Simulation summary

According to MACE-MPA-0 (machine-learned potential), MoIrCo (P2₁/m) (remark: without LO-TO splitting) has a top zone-centre optical mode of 209 cm^-1.
At the DFT (PBEsol) level, Li2ZnSiSe2Te2 (C2) (remark: without LO-TO splitting) shows a top zone-centre optical mode of 421 cm^-1.
According to SevenNet-0 (machine-learned potential), Cs₅CuO₂Te (P4/mmm) (remark: without LO-TO splitting) has a top zone-centre optical mode of 604 cm^-1.
According to SevenNet-l3i5 (machine-learned potential), YAuOSe (Cmme) (remark: without LO-TO splitting) has a top zone-centre optical mode of 465 cm^-1.
According to DFT (PBEsol), Nb₆V₅Ni (Immm) (remark: without LO-TO splitting) has a top zone-centre optical mode of 270 cm^-1.
At the MACE-MPA-0 (machine-learned potential) level, Sr₂ZnO₂I₂ (C2/m) (remark: without LO-TO splitting) shows a top zone-centre optical mode of 633 cm^-1.
According to PET-MAD-S 1.6 (machine-learned potential), RhIn₂ (Fddd) (remark: without LO-TO splitting) has a top zone-centre optical mode of 235 cm^-1.
At the Stillinger-Weber (force field) level, Hg₈SSe₇ (P3m1) (remark: without LO-TO splitting) shows a top zone-centre optical mode of 333 cm^-1.
According to SevenNet-0 (machine-learned potential), Pb₂GeO₄ (P2₁/c) (remark: without LO-TO splitting) has a top zone-centre optical mode of 675 cm^-1.
According to PET-OMat-S+D3(BJ) (machine-learned potential), Mo₂VReS₈ (Imm2) (remark: without LO-TO splitting) has a top zone-centre optical mode of 464 cm^-1.
According to r²SCAN+D3(BJ), C8H9NSe (P-1) (remark: without LO-TO splitting) has a top zone-centre optical mode of 3214 cm^-1.
According to SevenNet-0 (machine-learned potential), Co₃AgCu₂Au₂ (R3m) (remark: without LO-TO splitting) has a top zone-centre optical mode of 212 cm^-1.